Calculated properties

We ran DFT-PBEsol on TiIn(100) (space group Pmma) (9.7 Å thick film) and found that its density of states within about 0.2 eV of the Fermi energy is 1.514 states/eV per atom.

We ran r2SCAN+rVV10 on Fe₂Al(100) (space group I4/mmm) (5.7 Å thick film) and found that its net magnetic moment μ is 1.75 Bohr magnetons per atom.

We ran DFT-PBEsol on a Zn-on-Ag substitution (site 2 of 2) in Ag₃NbSe₂Te₂ (space group Cmm2) (sublattice concentration 1/12) and found that its net spin magnetic moment per cell is 1 Bohr magnetons and its maximum local spin moment is 0.287 Bohr magnetons.

We ran DFT-PBEsol on a Br-on-Te substitution in Pd₂Te₃ (space group R3̄c) (sublattice concentration 1/18) and found that its density of states within about 0.4 eV of the Fermi energy is 0.524 states/eV per atom.